DFT results

With rev-vdW-DF2, we obtain for a 0°-aligned heterobilayer with a MoS2 bottom layer, a WS2 top layer and the stacking sequence AbA CaC (sites lettered from the bottom, anions in capitals, strained to a common lattice, in an applied vertical field D/ε0, positive upward, atoms held fixed) (remark: not checked against measurements) an energy relative to AbA BcB stacking at 2 V/nm of -2.17 meV per unit cell. Calculations on a bilayer of WSSe (Se-W-S from the bottom) on WSSe (S-W-Se from the bottom) midway between AbA BcB and AbA CaC stacking (sites lettered from the bottom, anions in capitals, in an applied vertical field D/ε0, positive upward, atoms held fixed) with DFT-LDA (remark: not checked against measurements) yield an energy relative to AbA BcB stacking at 2 V/nm of 15.58 meV per unit cell. Calculations on a bilayer of MoSSe (S-Mo-Se from the bottom) on MoSSe (Se-Mo-S from the bottom) midway between AbA BcB and AbA CaC stacking (sites lettered from the bottom, anions in capitals, in an applied vertical field D/ε0, positive upward, atoms held fixed) with DFT-LDA (remark: not checked against measurements) yield an energy relative to AbA BcB stacking at 2 V/nm of 20.26 meV per unit cell. With DFT-LDA, we obtain for a parallel bilayer of H-MoTe2 midway between AbA BcB and AbA CaC stacking (sites lettered from the bottom, anions in capitals, in an applied vertical field D/ε0, positive upward, atoms held fixed) (remark: not checked against measurements) an energy relative to AbA BcB stacking at 2 V/nm of 25.54 meV per unit cell.